indium gallium oxide (amorphous, 1 In per 1 Ga), Ga atom (bonded to 5 O; 2.60 Å from the defect) at an O vacancy holding two H (charge +2; as one H on metal and a hydroxyl; the missing O was bonded to 3 Ga; nearest metals Ga at 1.9 Å, Ga at 2.0 Å, Ga at 2.4 Å, In at 3.3 Å and Ga at 3.3 Å); r2SCAN meta-GGA (remark: not checked against measurements; a learned potential made the glass; without the cell's charged background, about 0.2 eV higher per unit of positive charge; with the core hole its sign may differ); initial-state gallium 1s core-electron binding energy minus its mean value in the film without defects: 0.18 eV; change in the atom's initial-state Ga 1s binding energy on introducing the defect: 0.42 eV
amorphous In-Ga-Zn oxide (In:Ga:Zn = 1:4:1), Ga atom (bonded to 4 O; 2.44 Å from the defect) at interstitial H (charge -1; as a hydroxyl; nearest metals Ga at 2.4 Å, In at 2.7 Å, Ga at 3.0 Å, Ga at 3.3 Å and Ga at 3.4 Å); r2SCAN meta-GGA (remark: not checked against measurements; a learned potential made the glass; metals trap two of the electrons, and in HSE06 such forms are almost never as stable as charge +1; includes a lasting rearrangement of the glass; without the cell's charged background, about 0.2 eV higher per unit of positive charge; with the core hole its sign may differ); initial-state gallium 1s core-electron binding energy minus its mean value in the film without defects: 0.07 eV; change in the atom's initial-state Ga 1s binding energy on introducing the defect: 0.60 eV
amorphous 1:2:1 indium-gallium-zinc oxide, Ga atom (with a share of the trapped electrons; neighbours O at 1.94, 2.01 and 2.07 Å; nearest metal Zn at 2.46 Å; 1.85 Å from the defect) at an O vacancy holding one H (charge -1; as H on metal; the missing O was bonded to 1 In, 1 Ga and 1 Zn; nearest metals Zn at 1.7 Å, Ga at 1.9 Å, In at 2.6 Å, Ga at 3.0 Å and Ga at 3.4 Å); r2SCAN meta-GGA (remark: not checked against measurements; a learned potential made the glass; it may ionize in a larger cell; metals trap two of the electrons, and in HSE06 such forms are almost never as stable as charge +1; without the cell's charged background, about 0.2 eV higher per unit of positive charge; with the core hole its sign may differ); initial-state gallium 1s core-electron binding energy minus its mean value in the film without defects: -0.13 eV; change in the atom's initial-state Ga 1s binding energy on introducing the defect: -0.40 eV
indium gallium oxide (amorphous, 2 In per 1 Ga), Ga atom (bonded to 4 O; 3.47 Å from the defect) at interstitial H (charge +1; as a hydroxyl; nearest metals In at 2.5 Å, In at 2.6 Å, Ga at 2.6 Å, In at 3.0 Å and In at 3.3 Å); r2SCAN meta-GGA (remark: not checked against measurements; a learned potential made the glass; without the cell's charged background, about 0.2 eV higher per unit of positive charge; with the core hole its sign may differ); initial-state gallium 1s core-electron binding energy minus its mean value in the film without defects: 0.23 eV; change in the atom's initial-state Ga 1s binding energy on introducing the defect: 0.20 eV